AlPtMg in P4/nmm, #129 by DFT-r2SCAN → magnetic moment per atom 0.00 μB per atom
CsPb2ClF4 in R-3m by r2SCAN+rVV10 → E_form -2.44 eV/atom
PbLiSb in P4/nmm, #129 by DFT-r2SCAN → crystal density 7.16 g/cm^3, energy relative to competing phases -13 meV atom⁻¹, energy of cohesion 2.69 eV/atom
ordered Ga₀.₂Al₀.₈Sb in Imm2, #44 by DD-r2SCANH with spin-orbit coupling → calculated band gap 1.45 eV [lab value: Ga0.2Al0.8Sb (alloy, F-43m): band gap 1.49 eV (300 K, cast ingot, p-type 8.6e17 to 2.8e18 cm-3, optical)]
VNbRaN₄ in I4mm, #107, temperature: 300 by DFT-r2SCAN → Γ_4ph/Γ_total of heat-carrying phonons at 300 K (r2SCAN, BTE) 15 %, mean free path above which phonons carry half of the heat at 300 K (Boltzmann transport, r²SCAN) 2.9 nm
Ge₂Te₃Br₄ in P3̄m1, #164 by r2SCAN+D4, averaged at 300 K → average effective mass of holes 0.66 m0
Ti3O in P-31m by linear response in PBEsol → electron-phonon interaction constant λ 0.47
GaMgLiTeO₆ in R3, #146 by DFT-r2SCAN → electron effective mass 0.44 m0